DFT results

| compound | symmetry | system | functional | perpendicular strain ε_⊥ along the (0001) normal [%] |
|---|---|---|---|---|
| rhombohedral LaF2I | R-3m | biaxially strained by -1.5% in the (0001) plane | r²SCAN+D3(BJ) | 0.758 |
| PdNi5Te6Se2 | R3m | +2% biaxial strain in the (0001) plane | DFT (r2SCAN) | -1.921 |
| D019 Ti3In | P63/mmc | biaxially strained by +0.5% in the (0001) plane | DFT (r2SCAN) | -0.299 |
| wurtzite GeC | P63mc | -0.75% biaxial strain in the (0001) plane | DFT-PBEsol | 0.157 |